DFT results

Calculations on an O atom (neighbours In at 2.11 Å (which has 5 O), In at 2.19 Å (6 O), In at 2.31 Å (6 O), In at 2.34 Å (6 O), In at 2.62 Å (6 O); 2.44 Å from the defect) at an O vacancy (charge +2; the missing O was bonded to 3 In; nearest metals In at 2.2 Å, In at 2.3 Å, In at 2.4 Å, In at 3.1 Å and In at 3.2 Å) in glassy In2O3 with r2SCAN (remark: such values missed their lab check; a learned potential made the glass; the sign means little, as η is near 1) yield an electric quadrupole coupling constant C_Q of the O-17 nucleus of 2.15 MHz and an electric-field-gradient (EFG) asymmetry η of 0.88.
Calculations on a Ca–Ga defect pair (Ca_Ga–Ga_i) in monoclinic gallium sesquioxide (charge +1, spin 1/2, on the Ga site with 6 O at a mean 2.00 Å, about C1 symmetry, nucleus: O with 3 Ga at 1.84 to 1.94 Å, 2.91 Å from the atom with the most spin) with HSE06 (remark: this charge is never the stable one) yield a ¹⁷O Fermi contact term of -89.6 MHz, a ¹⁷O dipolar hyperfine coupling T (A∥ = a_iso + 2T) of -13.6 MHz, a ¹⁷O CQ of 6.04 MHz, an EFG asymmetry (Vxx − Vyy)/Vzz of 0.29, a site spin magnetisation (Voronoi-cell integration) of 0.088 electrons and a s-projected spin magnetization within the atom's PAW sphere of 0.010 electrons.
Calculations on an O atom (bonded to 1 In and 2 Ga; to 1 In and 3 Ga without the defect; 2.10 Å from the defect) at an O vacancy holding two H (charge 0; as two H on metals; the missing O was bonded to 1 In, 1 Ga and 2 Zn; nearest metals Zn at 1.9 Å, Zn at 2.0 Å, In at 2.2 Å, Ga at 2.3 Å and Ga at 3.6 Å) in amorphous phase of In-Ga-Zn-O with 1:4:1 cation stoichiometry with r2SCAN (remark: such values missed their lab check; a learned potential made the glass; includes a lasting rearrangement of the glass) yield an electric quadrupole coupling constant C_Q of the O-17 nucleus of 5.65 MHz and an electric-field-gradient (EFG) asymmetry η of 0.58.
Calculations on H2 on Rh(211) with 2.2 hfac nm⁻² preadsorbed (1.78 nm² cell, hfac: hexafluoroacetylacetonate) with r2SCAN+rVV10//rev-vdW-DF2 (remark: the same calculation in rev-vdW-DF2 missed its lab check on clean surfaces; it may split as it lands; the search may have missed a lower arrangement of the layer; the slab's lower magnetic state isn't used) yield an adsorbate binding energy (negative = attractive) of -0.49 eV.
Calculations on a Zn atom (bonded to 4 O; 2.47 Å from the defect) at interstitial H (charge -1; as a hydroxyl; nearest metals Zn at 2.5 Å, Zn at 2.6 Å, Zn at 2.6 Å, In at 2.7 Å and In at 2.8 Å) in amorphous indium-zinc oxide (2:1 In:Zn) with HSE06 on r2SCAN geometries (remark: such values missed their lab check; a learned potential made the glass; it may ionize in a larger cell; metals trap two of the electrons, and in HSE06 such forms are almost never as stable as charge +1) yield a ⁶⁷Zn quadrupolar coupling constant C_Q of 38.6 MHz.
Calculations on cleavage through a sheet of interstitial H in the (01-12) plane of LiTaO3 (R3c) (LiNbO3-type structure, 7.12 H per nm² or 2 per primitive cell of the plane, neutral cell, cut between atomic planes 1.03 Å apart, with Li outermost on one side and O on the other) with r2SCAN+rVV10 on r2SCAN geometries (remark: not checked against measurements) yield a rigid-block cohesive strength estimated at the separation of maximum traction in r2SCAN of 18.6 GPa and a relative shift of the maximum traction from the pure-crystal value, estimated at the opening of maximum traction in r2SCAN of -27.5 %.
Calculations on a F substitutional on C paired with a vanadium substitutional on Si in 4H-carborundum (P63mc) (4H polytype, charge 0, spin 1, on the hexagonal site of Si and the quasi-cubic site of C, about Cs symmetry, nucleus: F with 1 Si at 1.65 Å and 1 V at 1.95 Å, part of the defect, 1.95 Å from the atom with the most spin) with PBEsol on HSE06 geometries (remark: rough, as it's sensitive to the k-mesh; in a test radical the isotropic part was over 25% off the all-electron value) yield a ¹⁹F isotropic hyperfine interaction A_iso of -20.5 MHz and an axial component b of the fluorine-19 hyperfine interaction (A∥ = a_iso + 2b) of 17.8 MHz.
Calculations on an O atom (neighbours Zn at 2.02 Å (which has 4 O), Zn at 2.02 Å (4 O), Zn at 2.05 Å (4 O), In at 2.15 Å (5 O); 1.66 Å from the defect) at an O vacancy (charge +2; the missing O was bonded to 1 In and 3 Zn; nearest metals Zn at 1.8 Å, In at 2.5 Å, Zn at 2.5 Å, Zn at 2.6 Å and In at 3.3 Å) in amorphous In-Zn oxide (In:Zn = 1:2) (1 eV broadening, energy scale calibrated to ZnO's measured peak) with r2SCAN with a full core hole (remark: not checked against measurements; a learned potential made the glass; includes a lasting rearrangement of the glass) yield an O K-edge σ_abs at peak 1 of 3 of 0.87 Mb, a cross section at the 2nd of 3 maxima in the O K-edge NEXAFS of 0.85 Mb and an oxygen K-edge X-ray absorption cross section at peak 3 of 3 of 0.41 Mb.
With rev-vdW-DF2, we obtain for SiH3N(CH3)2 adsorbed on the Si-terminated NbSi2(10-12) surface precovered with 13.7 Si atoms/nm² (1.53 nm² cell) (remark: this method missed its lab check on clean surfaces; the surface itself rearranges; an adsorbed state may be short-lived; it may split as it lands; the layer has a lower arrangement that the search missed; it binds differently on the clean surface) an adsorption energy penalty vs. the clean surface (positive = weaker binding) of 0.75 eV.
Calculations on a B atom (in BCl2; bonded to 2 Cl, and to O of the surface) of reacted BCl3 (split into BCl2HO (with OH from the slab, with no bond to the surface) and Cl (on Ge)) on (2×1)-reconstructed Ge(100) surface with one Ge–OH and one Ge–H per dimer, all Ge–OH on the same side of the row (coverage 0.78 per nm²) with r2SCAN+rVV10 (remark: other products may be lower) yield a d_B-Cl of 1.77 Å, a B(adsorbate)-O(surface) bond distance of 1.33 Å and a height along the surface normal, measured from the adsorbate-free slab's topmost heavy atom of 1.7 Å.
Calculations on the band of the antisymmetric deformation of CH3 bonded to Si (mixed with the umbrella of CH3 bonded to N; 6 modes per cell) at the reacting site after the step SiMe3(NMe2) → SiMe3* + NMe2* on bare Cu(110) (1.1 nm² cell) with r2SCAN+rVV10 (remark: not checked against measurements; the product may have lower forms) yield a surface-normal component of the infrared intensity per cell of 1.6 km/mol.
With r2SCAN, we obtain for an H atom (neighbours Zn at 1.62 Å (which has 3 O), Zn at 1.70 Å (3 O); nearest O at 2.59 and 2.84 Å) at an O vacancy holding one H (charge 0; as H on metal; the missing O was bonded to 1 Ga and 2 Zn; nearest metals Zn at 1.6 Å, Ga at 1.9 Å, Zn at 1.9 Å, Ga at 3.3 Å and Ga at 3.4 Å) in amorphous gallium-zinc oxide (1:1 Ga:Zn) (remark: a learned potential made the glass; this form is never the stable one in HSE06) a s-projected atomic spin population (PAW sphere) of 0.042 electrons.
Calculations on an In atom (bonded to 5 O; 3.89 Å from the defect) at an O vacancy (charge +2; the missing O was bonded to 2 In and 1 Zn; nearest metals Zn at 2.3 Å, In at 2.3 Å, In at 2.5 Å, Zn at 3.0 Å and Zn at 3.1 Å) in amorphous indium-zinc oxide (5:1 In:Zn) with HSE06 on r2SCAN geometries (remark: such values missed their lab check, which had only other elements; a learned potential made the glass) yield a nuclear quadrupole interaction constant C_Q(¹¹⁵In) of 286 MHz.
With r2SCAN+rVV10, we obtain for a free-standing rock-salt (Fm-3m) AlN(110) slab with 10 cation layers (2×2 cell, with 2 H2O taken up on each face per 46 Å² cell) (remark: not checked against measurements) an average bond length in cation layer 1 from the surface (averaged over both surfaces) of 1.973 Å, an average bond length in cation layer 2 from the surface (averaged over both surfaces) of 1.982 Å, an average bond length in cation layer 3 from the surface (averaged over both surfaces) of 2.017 Å, an average bond length in cation layer 4 from the surface (averaged over both surfaces) of 2.013 Å and an average bond length in cation layer 5 from the surface (averaged over both surfaces) of 2.015 Å.
Calculations on an O atom (bonded to 4 Zn at 1.89 to 2.05 Å) in amorphous indium-zinc oxide (1:5 In:Zn) (defect-free, quenched sample 5) with r2SCAN with semicore states (remark: such values missed their lab check; a learned potential made the glass) yield an electric quadrupole coupling constant C_Q of the O-17 nucleus of -1.87 MHz.
Calculations on SiClI2* dissociation to SiI2* + Cl* on the Ti5Si3(0001) surface exposing both Si and Ti with r2SCAN+rVV10//rev-vdW-DF2 (remark: the same calculation in rev-vdW-DF2 missed its lab check; run without spin, with rev-vdW-DF2's change with spin added; the program warned about an electronic state; an earlier saddle may be higher; further bonds break past the saddle) yield an intrinsic activation energy of the surface step, from the adsorbed reactant of 0.34 eV.
With r2SCAN+rVV10, we obtain for a shorted metal-ferroelectric-metal structure of Pca2_1 Hf0.5Zr0.5O2(111) with Ru(0001) as top and bottom electrodes (6 cation planes thick, ordered alloy, hcp Ru strained to fit the film, abrupt single-domain model, polarization counted from cubic fluorite, with Nb in place of the metal of the electrode's first plane at its top interface) (remark: not checked against measurements) a difference in average electron barrier height of the two interfaces (polarization up minus down) of 0.00 eV, an up-polarity energy with respect to down polarity of 0.22 J m⁻² and a top-electrode voltage at which both polarization states are equally stable (to first order) of -0.31 V.
With r2SCAN, we obtain for the Ti-terminated C49 TiSi2(010) / 7 atomic planes of Ta-terminated rock-salt TaN(111) / Ti-terminated C49 TiSi2(010) junction (listed from the bottom up, matched at 8:12:8 surface cells, strained by up to 2.9%, each crystal's close-packed rows turned from the last one's by 11° then 11°) (remark: an idealized interface) a TaN/TiSi2 interfacial spacing (TiSi2 on top) of 2.25 Å, a shortest N–Si interatomic distance at the upper TiSi2/TaN interface of 3.37 Å, a shortest N–Ti interatomic distance at the upper TiSi2/TaN interface of 3.61 Å, a shortest Ta–Si interatomic distance at the upper TiSi2/TaN interface of 2.63 Å and a shortest Ta–Ti interatomic distance at the upper TiSi2/TaN interface of 2.67 Å.
With r2SCAN ΔSCF on HSE06 geometries, we obtain for an O atom (bonded to 2 Si at 1.60 to 1.61 Å with an angle of 138°; 5.3 Å from the defect's centre; 4.5 Å into the amorphous SiO2 from the interface) at an O vacancy (charge 0; 2.0 Å into the amorphous SiO2 from the interface) in a stack of monoclinic HfO2(001) slab supported on non-crystalline SiO2 (remark: atoms' shifts narrowly missed their lab check; one small model of the interface) an O 1s chemical shift relative to the same atom in the absence of the defect of -0.12 eV.
With ωB97M-V/SMD//B3LYP-D4, we obtain for the aqueous reaction of water with the SiO2 model cluster Si(OSiH3)F2-OSiH3 that breaks the Si–O bond (1 further explicit water, in pure water, associative path) (remark: this method missed its lab check) a relative Gibbs energy of the pre-reactive complex (25 °C, separated reactants as zero) of 19.9 kJ/mol, a G_rel of the 1st TS (forming Si–O bond, 25 °C, zero at separated reactants) of 35.2 kJ/mol, a free energy of intermediate 1 (adduct) at 25 °C with respect to the separated reactants of 32.6 kJ/mol, a Gibbs free energy change from the isolated reactants to the second transition state (involving 2 H transfers) at 25 °C of 71.4 kJ/mol, a Gibbs free energy change from the separated reactants to the second intermediate, an adduct, at 25 °C of 44.3 kJ/mol and a Gibbs free energy change from the isolated reactants to transition state 3 (silicon–oxygen bond scission) at 25 °C of 45.0 kJ/mol.
With r2SCAN ΔSCF, we obtain for Ge on Y's site next to N on O's site in cubic Y2O3 (Ia-3) (charge -2, on the Y site with 6 O at 2.28 Å, atom: Y with 5 O at 2.18 to 2.38 Å and 1 N at 2.36 Å, 2.4 Å from the defect) (remark: such values missed their lab check, which had only other elements) a ΔEB(Y 3d) relative to the same site in the perfect lattice of -0.93 eV, an Y 3d BE shift referenced to the mean over Y sites in the pristine host of -0.95 eV, an Y 3d initial-state CLS vs. the equivalent site in defect-free bulk of -0.78 eV and a core-hole screening component of the yttrium 3d XPS chemical shift vs. the same crystallographic site in the defect-free crystal of -0.15 eV.
Calculations on I on tetragonal MoSi2(112), Si-terminated and precovered with 5.6 I adatoms/nm² (1.24 nm² cell) with rev-vdW-DF2 (remark: the surface itself rearranges; the layer rearranges into a higher form than its reference, and a lower one may exist) yield a nearest-neighbour I_ads–Si_surf distance of 2.51 Å and a nearest-neighbour I_ads–Mo_surf distance of 2.88 Å.
With r2SCAN, we obtain for near-interface C interstitial in Si4O5N2/Si(001) (0.7 Å into the Si from interface 2, bonded to 1 H + 3 Si at charge +2, bonded to 3 Si at charge -2, Fermi level at the VBM of Si, against graphite) (remark: one site in one model; the defect moves or rebonds away from this site; not checked against measurements) a defect formation energy in charge state +2 of 3.18 eV and a defect formation energy in charge state +1 of 1.96 eV.
With RPBE-D3(0) on r2SCAN+rVV10 geometries, we obtain for one Br atom on suspended monolayer hexagonal BN with a single B vacancy, its 3 rim atoms substituted with O (remark: r2SCAN+rVV10 missed the one such barrier measured; bonds of the sheet break open; partly strain, at r2SCAN+rVV10's lattice constant) a saddle-point energy for passage through the sheet relative to the isolated atom of 4.22 eV, an energy relative to ½ Br2 at the transition state for passing through of 5.34 eV and an energy at the transition state for passing through, with respect to adsorption on the pristine sheet of 4.70 eV.
With HSE06, we obtain for a C–Hf defect pair (CO–HfZr) in monoclinic zirconium(IV) oxide (charge +1, spin 1/2, on the O site with 3 Zr at a mean 2.09 Å, about C1 symmetry, nucleus: C with 1 O at 1.44 Å, 1 Zr at 2.15 Å and 1 Hf at 2.22 Å, part of the defect and with the most spin) an isotropic HFCC for ¹³C of 83.1 MHz, a dipolar ¹³C hyperfine coupling constant T (A∥ = a_iso + 2T) of 62.5 MHz, a site spin magnetisation (Voronoi-cell integration) of 0.707 electrons, a s-projected spin magnetization within the atom's PAW sphere of 0.023 electrons and a PAW-sphere p spin population of the atom of 0.339 electrons.
Calculations on the gas-phase reaction CoCp(CO) + Si(OH)3(Si(OH)3) → Co(Si(OH)3)2Cp(CO) (second reactant: a molecular model of an oxygen vacancy, which is an Si-Si bond; surface modeled: silica) with PW6B95-D3(BJ)//ωB97X-D3(BJ) (remark: not checked against measurements) yield a H(products) − H(reactants) at 298 K of -148.0 kJ/mol.
Calculations on the removal of one surface atom as AlBr3(g) on initially clean α-Al2O3(0001) surface after adsorption of 7.3 HBr molecules per nm² (1.37 nm² cell) with r2SCAN+rVV10 (remark: not checked against measurements; a rebuilt layer, which a real surface needn't reach; an upper bound) yield a removal energy at the easiest site found, with any ligands taken from the surface of 1.04 eV.
With r2SCAN+rVV10, we obtain for polar orthorhombic (Pca21) Hf0.5Zr0.5O2 with Y on 6.25% of the cation sites and W on 3.12% of the cation sites (stress-free, one quasi-random Zr15Hf14Y2WO64 cell) a W effective coordination number of 6.2, an average bond length lav of W of 1.967 Å, an O effective coordination number of 3.3 and an average bond length lav of O of 2.132 Å.
Calculations on AlAs (F-43m) (in compression along [100], other stresses relaxed) with r2SCAN yield an initial modulus of elasticity of 81 GPa.
With r2SCAN, we obtain for V_O in a-Al-Sn-Zn-O (Al:Sn:Zn = 1:2:4) (mean over sites) (remark: a learned potential made the glass; not checked against measurements; the RPA puts such levels lower in energy) a (+2/0) transition level below the conduction band of 0.06 eV, an EC − ε(+2/0) after any downhill hop in each charge state of -0.05 eV and a (+2/0) level depth below EC, both charge states fixed at one site of 0.14 eV.
Calculations on the band of the rock of CH3 bonded to Si (mixed with the wag of NH2 bonded to Si; the 4th highest in wavenumber of 4 such; one mode per cell) at the reacting site after the step N-H* + SiMe3(NMe2) → N-SiMe3* + HNMe2 on amorphous Si3N4 surface terminated with 4.3 NH2 and 4.3 NH groups per nm² (1.2 nm² cell) with rev-vdW-DF2 (remark: such values missed their lab check in r2SCAN+rVV10; one small patch, and a learned potential made the glass; the product may have lower forms) yield a vibrational frequency in the harmonic approximation of 654 cm^-1.
With PBEsol ΔSCF on r2SCAN geometries, we obtain for a Lu–vacancy defect pair (LuHf–VO) in baddeleyite-type hafnium(IV) oxide (charge +1, on the O site with 3 Hf at 2.04 to 2.14 Å, atom: Lu with 6 O at 2.13 to 2.27 Å, part of the defect) (remark: such values missed their lab check, which had only other elements) a Lu 4d XPS chemical shift vs. Lu on the Hf site (q = -1) of 0.83 eV.